DFT results

O vacancy with added H and Cl near the interface of Si4O5N2 on Si(001), 0.3 Å deep in a-Si4O5N2, measured from interface 1 / HISS (remark: one site in one model; its depth differs with its charge; not checked against measurements) / passivation reaction energy (negative if exothermic) exchanging atoms with H2 molecules and Cl2 molecules (Fermi level at mid-gap of Si): -1.88 eV / passivation reaction energy (negative if exothermic) from HCl (Fermi level at mid-gap of Si): -0.86 eV